Computed values

amorphous In-Zn oxide (In:Zn = 1:5), In atom (bonded to 4 O and 1 H; to 5 O without the defect; 1.91 Å from the defect) at an O vacancy holding one H (charge +1; as H on metal; the missing O was bonded to 1 In and 3 Zn; nearest metals In at 2.0 Å, Zn at 2.1 Å, Zn at 2.3 Å, Zn at 3.1 Å and Zn at 3.2 Å) by DFT (r2SCAN) (remark: such values missed their lab check, which had only other elements; a learned potential made the glass) → ¹¹⁵In quadrupole coupling C_Q (eQV_zz/h) -190 MHz, EFG asymmetry parameter η 0.85